Calculated properties

* SrPt6Ga4 [P-6m2], Pb substituting for Ga (9-fold site), 1 in 12: r²SCAN density of electronic states g(E) within roughly 0.4 eV on either side of the Fermi level 0.362 states/eV per atom
* MoNbS<sub>2</sub>Se<sub>2</sub> [Imm2], nitrogen incorporated on the sulfur sublattice (next to 3 Nb), site fraction 1/8: SCAN+rVV10 density of electronic states g(E) within roughly 0.4 eV on either side of the Fermi level 0.270 states/eV per atom